First-principles data

| crystal | symmetry | method | remark | result |
|---|---|---|---|---|
| SnCuAgTe3 (101) surface | P2_1/m, No. 11 | r2SCAN+rVV10 | perhaps lowered by a distortion | surface energy 0.4 J/m2 |
| BaGdCl5 | C2/c | r2SCAN+rVV10 | - | bulk modulus 45 GPa |
| GaZnPt | P4_2/mmc, No. 131 | MS2 | - | net magnetic moment 0.0 μB/atom |
| In2IrSr (170) surface | Cmcm, No. 63 | r2SCAN | - | surface energy 0.8 J/m2 |
| Y2VO5 | Pnma | HSE06 | - | largest atomic moment 0.71 μB; magnetisation 0.00 T; lead of parallel spins over the best other order -7 meV per magnetic atom |
| Sn3Sr9O2 | P-3m1, No. 164 | r2SCAN | - | bulk modulus 38 GPa |
| Hf2LiN3 | Immm, No. 71 | r2SCAN | - | shear modulus 140 GPa; Young's modulus 340 GPa |
| Pd23SnSb12Te12 | R3 | r2SCAN | - | formation energy -0.4 eV/atom |
| Ga2Si2O7 | P-1, No. 2 | r2SCAN | - | formation energy -2.6 eV/atom |
| WIr7N16 | P1, No. 1 | r2SCAN | - | net magnetic moment 0.1 μB/atom |
| ZrP2O6F2 | P-3m1, No. 164 | r2SCAN+D4 | - | volume 14 Å³/atom |
| FeNb4P | I422, No. 97 | r2SCAN | - | volume 16 Å³/atom |